{"compound": "O vacancy near the interface of amorphous HfO2 on one-layer WSe2", "system": "3.5 Å into the amorphous HfO2 from interface 2, at a site bonded to 4 Hf", "method": "TASK", "remark": "one site in one model; one charge is only metastable; not converged with the cell's size; the same calculation in HSE06 missed its lab check", "defect level (+1/0) above the valence band edge of monolayer WSe2 [eV]": 1.67}